We ran HSE06 on wurtzite GaN with 33.3% Mg and 16.7% Ta on the cation sublattice (zero stress, one Ga24Mg16Ta8N48 special quasirandom structure (SQS)) (remark: not checked against measurements) and found that its thickness-mode electromechanical coupling coefficient kt² is 11.1 %.
When Zn on Be's site in wurtzite BeO (P63mc) (charge -2) is calculated with r²SCAN, the off-center displacement of Zn is 0.15 angstrom.
We ran rev-vdW-DF2//r²SCAN+rVV10 on CF2 on GaN(0001), top Ga atoms three-quarters NH2-terminated and one-quarter NH3-terminated (coverage 0.95 per nm², reacted: CHF2 (with H from the surface, on N)) (remark: not checked against measurements; the slab has an unscreened polarization field; other products may be lower) and found that its reactive adsorption energy from the gas (negative if exothermic) is -2.56 eV.
When the gas-phase dissociative ionization e⁻ + CF3CF=CH2 → CF3 + CH2=CF⁺ + 2 e⁻ (parent molecule: 2,3,3,3-tetrafluoropropene) is calculated with ωB97M-V//ωB97X-D3(BJ), the 0 K thermochemical threshold energy is 13.29 eV.
When Ir(MeCp) adsorbed on Ir(211) is calculated with rev-vdW-DF2 (remark: this method missed its lab check), the formation energy relative to Ir(s), CH4(g) and H2(g) is 4.08 eV.
We ran HSE06-D3//r²SCAN+rVV10 on SiH2(NEt2)2 adsorbed on hydroxylated monoclinic HfO2(-111), with 2.3 terminal OH and 2.3 bridging OH per nm² (molecularly adsorbed at 0.57 per nm²) (remark: not checked against measurements) and found that its E_ads (negative for stable adsorption) is -1.62 eV.
We ran HSE06 (relaxed in HSE06) on O interstitial in amorphous In-Ga-O (In:Ga = 1:5) (at a site where it rests at charge 0 as a peroxide ion, with O bonded to Ga at 1.94 Å, Ga at 1.95 Å, and O bonded to Ga at 1.94 Å) (remark: a learned potential made the glass; not checked against measurements, and a related check on crystals missed; one site in one model; includes a lasting rearrangement of the glass) and found that its E_CBM - E(-/2-) is 1.77 eV, its E(0/2-) - E_VBM is 1.56 eV and its E(-/2-) - E_VBM is 1.07 eV.
We ran RPBE-D3//r²SCAN+rVV10 on Cl2 adsorbed on α-cristobalite SiO2(101) with 2.4 OSiMe3 and 2.4 OH per nm² (coverage 0.61 per nm², intact) (remark: not checked against measurements; distant slab atoms move, so it may depend on the cell's size; one of several forms of this termination; at best metastable, as a reacted form is lower in r2SCAN+rVV10) and found that its E_ads (negative for stable adsorption) is -0.29 eV.